[MVS] TiTaNi2Si2 (010) (Amm2), 3.9 Å film: density of states within about 0.2 eV of the Fermi level = 0.954 states/eV per atom
[r2SCAN meta-GGA] Ba2AuO4 (001) (I4/mmm), 12.9 Å film: density of states within about 0.2 eV of the Fermi level = 0.083 states/eV per atom
[OFR2] Fe2Al (P-3m1): density of states within about 0.2 eV of the Fermi level = 0.477 states/eV per atom, mean Fermi velocity = 5.046 10⁵ m/s, spin polarisation near the Fermi level = -15.09 %, largest spin moment on one atom = 2.232 μB
[r2SCAN meta-GGA] Sc2Ni6B (Fm-3m), (111) surface, 4.3 Å film: density of states within about 0.2 eV of the Fermi level = 0.417 states/eV per atom
[HSEsol+SOC] CuSn4 (P4/nbm): density of states within about 0.2 eV of the Fermi level = 0.361 states/eV per atom
[r2SCAN meta-GGA] CuPtSb (110) (F-43m), 6.4 Å film: density of states within about 0.2 eV of the Fermi level = 0.351 states/eV per atom
[DFT-LDA] 2H-VS2, free-standing 2D crystal, 3 layers: density of states within about 0.2 eV of the Fermi level = 0.993 states/eV per atom, largest spin moment on one atom = 0.001 μB
[HISS] Ir2Ni (Immm): density of states within about 0.2 eV of the Fermi level = 0.729 states/eV per atom, mean Fermi velocity = 5.155 10⁵ m/s
[r2SCAN meta-GGA] Nb5Ge (010) (Cmmm), 6.8 Å film: density of states within about 0.2 eV of the Fermi level = 1.124 states/eV per atom
[HSE06 hybrid DFT] ScNi8P2 (001) (C2/m), 6.7 Å film: density of states within about 0.2 eV of the Fermi level = 0.364 states/eV per atom
[r2SCAN meta-GGA] Ta2CN (11-20) (P-6m2), 6.0 Å film: density of states within about 0.2 eV of the Fermi level = 0.539 states/eV per atom
[r²SCAN+SOC] Mg3Y2Au4 (10-10) (P-3m1), 8.2 Å film (remark: doubtful): density of states within about 0.2 eV of the Fermi level = 0.518 states/eV per atom
[DFT-LDA] MgPd2 (Pnma), (001) surface, 12.2 Å film (remark: doubtful): density of states within about 0.2 eV of the Fermi level = 0.487 states/eV per atom
[DFT (PBEsol)] NiBi3 (010) (Pnma), 4.1 Å film: density of states within about 0.2 eV of the Fermi level = 0.409 states/eV per atom
[r2SCAN meta-GGA] CoCu2Al4 (C2/m): density of states within about 0.2 eV of the Fermi level = 0.458 states/eV per atom
[r²SCAN+rVV10] SnTe3 (110) (P4/mmm), 9.4 Å film: density of states within about 0.2 eV of the Fermi level = 0.398 states/eV per atom
[HSE06 hybrid DFT] Hf2TaGe6 (C222): density of states within about 0.2 eV of the Fermi level = 0.234 states/eV per atom
[DFT (PBEsol)] GdPdSb (10-10) (P63mc), 3.9 Å film: density of states within about 0.2 eV of the Fermi level = 1.061 states/eV per atom, spin polarisation near the Fermi level = -56.13 %, largest spin moment on one atom = 6.970 μB
[r2SCAN meta-GGA] Hf2ZrIrN (110) (Cmcm), 9.3 Å film: density of states within about 0.2 eV of the Fermi level = 0.696 states/eV per atom
[DFT-LDA] YCoSn (100) (Pnma), 3.6 Å film: density of states within about 0.2 eV of the Fermi level = 0.457 states/eV per atom
[HSE06 hybrid DFT] WB2 (11-20) (R-3m), 7.5 Å film: density of states within about 0.2 eV of the Fermi level = 0.359 states/eV per atom
[rev-vdW-DF2] ScRh4 (I4/m), (110) surface, 4.3 Å film: density of states within about 0.2 eV of the Fermi level = 1.575 states/eV per atom
[mBEEF] Ca3Sn (0001) (P63/mmc), 11.1 Å film: density of states within about 0.2 eV of the Fermi level = 0.646 states/eV per atom
[r2SCAN meta-GGA] NbAu4 (101) (I4/mmm), 8.6 Å film: density of states within about 0.2 eV of the Fermi level = 0.486 states/eV per atom